Simulation summary

compound & functional & E − E$_{start}$ [eV] \\
\hline
Si: silicon with 1 B added and 3 Si removed, structure 01b5e6 & PBEsol & -2.19 \\